Simulation summary

HSE06 gives LiY2RuO6 (C2/m) (at 5 GPa) a magnetization M of 0.3 Bohr magnetons per atom.

mBEEF gives InMnVBr6 (P312, #149) a magnetization M of 0.8 Bohr magnetons per atom.